Computed values

formula	symmetry	case	method	remark	result
ScMo2AlIn3	Cmmm	Cmmm order with 50% unlike pairs	PET-OMat-S (machine-learned potential)	-	E_f -0.01 eV/atom
scandium bismuth oxide Sc₂Bi₄O₉	C2/m	-	r²SCAN	-	mean Sc-site bond distance (CN = 8) 2.438 Å
NbWCN	P3m1	-	r²SCAN	-	cell volume per atom 10.8 Å^3/atom
Mg₂SnS₂Te	I4/mmm	-	DFT-LDA	doubtful: it includes the strain energy of another functional's geometry	E_f -0.96 eV/atom
HfTeHI	R3m	shear strain of +4.5% between the [11̄00] and [0001] directions	PET-OMAD-S+D3(BJ) (machine-learned potential)	-	elastic strain energy 3.444 meV per atom; tangential stress 1.187 GPa
tin aluminum fluoride SnAlF₅	Immm	-	r²SCAN	-	cell volume per atom 14.8 Å^3/atom
Pb₂TiSiO₆	P4/mmm	-	vdW-DF-C09	doubtful	CBM effective mass 0.60 m₀
ScTiAg₄ intermetallic	P4/mmm	-	PET-OMat-S (machine-learned potential)	without LO-TO splitting	highest Γ-point phonon frequency 218 cm⁻¹
Pb₄CdS₃Se₂	I4mm	-	revTPSS	-	CBM effective mass 0.20 m₀
ScFe2Ga4	I4/mmm	-	MACE-MPA-0 (machine-learned potential)	-	compression modulus 105 GPa
Nb3Mn5Co3Al	P3m1	-	optB86b-vdW	-	theoretical band gap 0.00 eV
LaRu2Ga	Cmcm	-	BLYP	-	electronic density of states near the Fermi level (within about 0.2 eV) 0.752 states/eV per atom